crystal & method & result \\
\hline
Pnma Sr2Si(100) on Fd-3m Si(100) & r2SCAN+rVV10 & minimum interfacial distance 2.37 Å; interfacial dipole -2.51 eV \\
BaS (100)/HfSiO4 (110) junction & r2SCAN+rVV10 & ideal work of separation 0.361 J/m2; minimum interfacial distance 2.84 Å; interfacial dipole -0.327 eV \\